Cs2SiF6 (Fm-3m), on the lattice of Cs2GeF6; DFT (r2SCAN); theoretical E_gap: 7.92 eV
In₃Pu (P4/mmm), (001) in-plane biaxial strain of +2.4%, no out-of-plane cell relaxation; hybrid DFT (HSE06) (remark: not the ground state); theoretical E_gap: 0.00 eV
gallium vanadate (Pnc2); DD-r²SCANH; theoretical E_gap: 3.43 eV
Zn₃Hg₃SSe₅ (P3m1); DFT (PBEsol); theoretical E_gap: 0.00 eV
Mg2NbN3 (C2/c); SOGGA; theoretical E_gap: 1.27 eV
titanium monoxide (P6̄2m), under biaxial strain of -1.5% in the (0001) plane; DFT (PBEsol); theoretical E_gap: 0.00 eV
TiZrHf₄S₂Se₁₀ (P1), under biaxial strain of +3% in the (001) plane; r²SCAN+D3(BJ); theoretical E_gap: 0.59 eV
C₄H₈N₂O₂S (P1̄); GW (G0W0 from r²SCAN); theoretical E_gap: 5.04 eV
H8NC3Cl (P21/c), -1.2% uniaxial strain along [010]; hybrid DFT (HSE06); theoretical E_gap: 7.00 eV
CdI2-type silicon disulfide, [0001], [11̄00] shear strain component = +2.25%; rev-vdW-DF2; theoretical E_gap: 1.30 eV
ZnCdO₂ (I4₁/amd), pressure: 5 GPa; DFT (PBEsol); theoretical E_gap: 0.00 eV
CsCl-type AlPd, under biaxial strain of +1.6% in the (001) plane; DFT (PBEsol); theoretical E_gap: 0.00 eV